DFT results

PBEsol ΔSCF on r2SCAN+rVV10 geometries predicts that a Hf atom (bonded to 4 I, and to 2 N of the surface) of intact adsorbed HfI4 on non-crystalline Si$_3$N$_4$ functionalized with NH$_2$ at 4.3 groups/nm² and NH at 4.3 groups/nm² (adsorption density 0.86 nm⁻²) (remark: its lab check passed, but had no case like this; one small patch, and a learned potential made the glass; the surface is metastable, as it has a lower form; its calibration, in a metal, may not carry over; at best metastable, as a reacted form is lower; less sure, as electrons probably drifted into a level that the hole pulls down; less sure for a transition metal in a compound) has a Hf 4f7/2 core-electron binding energy (CEBE) from the adsorbate-free substrate's vacuum level on a scale anchored to one measured line of 20.52 eV.

HSE06 ΔSCF on r2SCAN+rVV10 geometries gives a surface Hf atom (bonded to 4 O, and to C of the adsorbate; 0.8 Å below the adsorbate-free surface's top heavy atom) beside reacted AlMe3 (split into C2H6Al (on Hf and O) and CH3 (on Hf)) on HfO$_2$(001) (monoclinic, clean surface) (adsorption density 0.95 nm⁻²) (remark: its lab check passed, but had no case like this; the surface is metastable, as it has a lower form; its calibration, in a metal, may not carry over; other products may be lower; less sure for a transition metal in a compound) a Hf 4f7/2 core-electron binding energy (CEBE) from the adsorbate-free substrate's vacuum level on a scale anchored to one measured line of 21.72 eV.

PBEsol ΔSCF on r2SCAN+rVV10 geometries predicts that a Hf atom (in Cl3Hf; bonded to 3 Cl, and to 3 O of the surface) of the adsorbed product of the step O-H* + HfCl4 → O-HfCl3* + HCl on hydroxylated monoclinic ZrO$_2$($\bar{1}$11) surface (4.5 bridging OH/nm²) (adsorption density 0.75 nm⁻²) (remark: its lab check passed, but had no case like this; its calibration, in a metal, may not carry over; the product may have lower forms; less sure for a transition metal in a compound) has a Hf 4f7/2 core-electron binding energy (CEBE) from the adsorbate-free substrate's vacuum level on a scale anchored to one measured line of 20.98 eV.

PBEsol ΔSCF on r2SCAN+rVV10 geometries gives a Hf atom (in C7H12HfNO2; bonded to 2 O, N and 5 C, and to O of the surface) of the adsorbed product of the step O-Hf(C5H5)(NMe2)2* + H2O2 → O-Hf(C5H5)(NMe2)(OOH)* + HNMe2 (earlier: HfCp(NMe2)3 binds at O-H and loses NMe2 as HNMe2) on α-cristobalite SiO$_2$ (101) with silanol number α$_{OH}$ = 4.9 nm⁻² (single silanols) (adsorption density 0.61 nm⁻²) (remark: its lab check passed, but had no case like this; its calibration, in a metal, may not carry over; the product may have lower forms; less sure for a transition metal in a compound) a Hf 4f7/2 core-electron binding energy (CEBE) from the adsorbate-free substrate's vacuum level on a scale anchored to one measured line of 21.10 eV.